Within mTASK, SnSiTe3 (space group P-31m) (+1.5% biaxial strain in the (0001) plane) is found to have a density of states within about 0.2 eV of the Fermi level of 0.372 states/eV per atom.